{"formula": "BaPdCuGa", "sg": "R3m", "xc": "PBEsol", "energy of formation [eV/atom]": -0.44}
{"formula": "In2Ge2O7", "sg": "P21/c", "xc": "PBEsol", "energy of formation [eV/atom]": -1.67}
{"formula": "chalcopyrite zinc germanium phosphide", "sg": "I-42d", "measured": "formation enthalpy -96.7 kJ/mol", "xc": "PET-OMAD-S+D3(BJ) (machine-learned potential)", "energy of formation [eV/atom]": -0.17}
{"formula": "HfTaB4", "sg": "P6/mmm", "xc": "AM05", "remark": "doubtful: it includes the strain energy of another functional's geometry", "energy of formation [eV/atom]": -0.98}
{"formula": "TiAl (titanium aluminide)", "sg": "Cm", "measured": "TiAl (P4/mmm): formation enthalpy -75 kJ/mol (298 K)", "xc": "BEEF-vdW", "energy of formation [eV/atom]": -0.31}
{"formula": "LaPdPt4", "sg": "Cmmm", "xc": "optB88-vdW", "remark": "doubtful: it includes the strain energy of another functional's geometry", "energy of formation [eV/atom]": -0.72}
{"formula": "TiNbAlN", "sg": "P-6m2", "xc": "HSE06", "energy of formation [eV/atom]": -1.06}
{"formula": "BaCu2Te2", "sg": "P-3m1", "xc": "BEEF-vdW", "energy of formation [eV/atom]": -0.69}
{"formula": "Cu2InGaSe3S", "sg": "Cm", "xc": "PET-OMat-S (machine-learned potential)", "energy of formation [eV/atom]": -0.47}
{"formula": "InAl4N5", "sg": "Imm2", "xc": "PBEsol", "energy of formation [eV/atom]": -1.17}
{"formula": "NaLuAs2O7", "sg": "C2", "xc": "r²SCAN", "energy of formation [eV/atom]": -2.15}
{"formula": "Ge3Sn2Se4Te", "sg": "R3m", "xc": "PBEsol", "energy of formation [eV/atom]": -0.28}